crystal	symmetry	case	method	remark	isotropic component of the ⁹¹Zr hyperfine tensor [MHz]
monoclinic ZrO2	P21/c	Ti on Zr's site next to interstitial O, charge -1, spin 1/2, about C1 symmetry, nucleus: Zr with 8 O at 2.07 to 2.35 Å, 2.13 Å from the atom with the most spin	r2SCAN on HSE06 geometries	this charge is never the stable one; the isotropic part is numerically unsure by about 3 MHz; the isotropic part lacks core polarization; in a test radical the isotropic part was over 25% off the all-electron value	14.0
HfZrO4	Pc	La_Hf-Sc_Hf, polar orthorhombic phase, Hf and Zr in alternate (001) planes, charge -1, spin 1/2, about C1 symmetry, nucleus: Zr with 7 O at 2.03 to 2.30 Å, 3.96 Å from the atom with the most spin	r2SCAN on HSE06 geometries	this charge is never the stable one; the isotropic part is numerically unsure by about 3 MHz; the isotropic part lacks core polarization; in a test radical the isotropic part was over 25% off the all-electron value	-17.7